transition-state theory on RPBE with r2SCAN+rVV10's prefactor run on single Ru adatom on Cu(100) covered by one pseudomorphic Pd layer (remark: not checked against measurements; the adatom is metastable, as it's lower once it enters or rearranges the surface; the adatom is partly embedded, or the surface buckles under it; probably depends on the cell's size; the added element's arrangement is assumed; the prefactor is assumed, and may be tenfold off) finished: exchange rate per path with a surface atom at 25 °C = 550000 s⁻¹, exchange rate per path with a surface atom at 100 °C = 1.3e+07 s⁻¹, exchange rate per path with a surface atom at 250 °C = 4.6e+08 s⁻¹, exchange rate per path with a surface atom at 400 °C = 3.4e+09 s⁻¹